DFT (r2SCAN) run on amorphous InGaZnO4, O atom (bonded to 2 In, 1 Ga and 1 Zn; 2.96 Å from the defect) at an O vacancy (charge +2; the missing O was bonded to 3 In and 1 Ga; nearest metals Ga at 2.2 Å, In at 2.2 Å, In at 2.3 Å, In at 2.6 Å and Ga at 3.4 Å) (remark: not checked against measurements; a learned potential made the glass; without the cell's charged background, about 0.2 eV higher per unit of positive charge; with the core hole its sign may differ) finished: initial-state O 1s binding energy relative to the average for oxygen in the defect-free film = 0.54 eV, O 1s binding energy shift in the initial-state approximation, relative to the same atom without the defect = 0.16 eV